interstitial Hf near the interface of monoclinic HfO2(001) on amorphous SiO2 (1.1 Å into the amorphous SiO2 from interface 2, bonded to 5 O at charge +4, bonded to 6 O at charge -2) was studied in TASK (remark: one site in one model; includes a wider rearrangement of the stack; the defect moves or rebonds away from this site; the same calculation in HSE06 missed its lab check), where its defect level (+2/0) measured from the valence band edge of monoclinic HfO2 equals 3.75 eV and its defect level (0/-2) measured from the valence band edge of monoclinic HfO2 equals 5.39 eV.